Calculated properties

According to r2SCAN-D4/SMD//B3LYP-D4 with no outer waters, the aqueous conversion of [Ce(HSO4)(H2O)8]³⁺ (tricapped trigonal prismatic, singlet, ligand bound by 1 sulfuryl O, protonated at sulfuryl O) to [Ce(HSO4)(H2O)7]³⁺ (square antiprismatic, singlet, ligand bound by 1 sulfuryl O, protonated at sulfuryl O) (balanced by liquid water; ligand, in any protonation state: sulfate) (remark: not checked against measurements) has a standard Gibbs energy change at 25 °C of -7.9 kJ mol⁻¹.
At the LC-ωPBE-D3(BJ)/SMD//B3LYP-D4 with no outer waters level, the aqueous conversion of [La(SO4)2(H2O)7]⁻ (capped square antiprismatic, singlet, ligand bound by 2 sulfuryl O) to [La(SO4)2(H2O)6]⁻ (capped square antiprismatic, singlet, ligand bound by 3 sulfuryl O) (balanced by liquid water; ligand, in any protonation state: sulfate) (remark: not checked against measurements) shows a standard Gibbs energy change at 25 °C of -8.8 kJ mol⁻¹.
According to LC-ωPBE-D3(BJ)/SMD//B3LYP-D4 with no outer waters, the aqueous conversion of [TiO(C2H3O2)2(OH)2]²⁻ (distorted octahedral, singlet, ligand bound by 3 carboxyl O) to [TiO(C2H3O2)2(OH)2(H2O)]²⁻ (octahedral, singlet, ligand bound by 2 carboxyl O) (balanced by liquid water; ligand, in any protonation state: acetate) (remark: not checked against measurements) has a standard Gibbs energy change at 25 °C of 6.0 kJ mol⁻¹.
According to PBE0-D3(BJ)/SMD//B3LYP-D4 with no outer waters, the aqueous conversion of [CrO3(C2H4O2)] (tetrahedral, singlet, ligand bound by 1 carboxyl O, protonated at carboxyl O) to [CrO2(C2H3O2)(OH)] (trigonal bipyramidal, singlet, ligand bound by 2 carboxyl O) (balanced by liquid water; ligand, in any protonation state: acetate) (remark: not checked against measurements) has a standard Gibbs energy change at 25 °C of 12.1 kJ mol⁻¹.
According to r2SCAN-D4/SMD//B3LYP-D4 with no outer waters, the aqueous conversion of [Ba(C3H2O4)(H2O)8] (tricapped trigonal prismatic, singlet, ligand bound by 1 carboxyl O) to [Ba(C3H2O4)(H2O)7] (dodecahedral, singlet, ligand bound by 1 carboxyl O) (balanced by liquid water; ligand, in any protonation state: malonate) (remark: not checked against measurements) has a standard Gibbs energy change at 25 °C of -15.3 kJ mol⁻¹.
At the ωB97M-V/SMD//B3LYP-D4 with no outer waters level, the aqueous conversion of [Fe(CH2N5)2(H2O)4] (octahedral, quintet, ligand bound by 2 ring N) to [Fe(CH2N5)(CH3N5)(OH)(H2O)2] (trigonal bipyramidal, quintet, ligand bound by 2 ring N, protonated at ring N) (balanced by liquid water; ligand, in any protonation state: 5-aminotetrazolate) (remark: not checked against measurements) shows a standard Gibbs energy change at 25 °C of 18.5 kJ mol⁻¹.
At the ωB97M-V/SMD//B3LYP-D4 with 12 explicit outer waters and a learned potential's vibrations level, the aqueous conversion of [Ru(NH3)6(H2O)]⁴⁺ (capped trigonal prismatic, singlet) to [Ru(NH3)6(H2O)]⁴⁺ (capped octahedral, singlet) (remark: not checked against measurements; unsure by about 10 kJ/mol) shows a standard Gibbs energy change at 25 °C of 9.0 kJ mol⁻¹.